First-principles data

* PdNi(11-20) surface [R-3m, #166], 6.6 Å thick layer: DFT-PBE magnetization M 0.54 Bohr magnetons per atom
* Cr3Te2Se(11-20) surface [P-6m2, #187], 5.7 Å thick layer: DFT-PBEsol magnetization M 2.00 Bohr magnetons per atom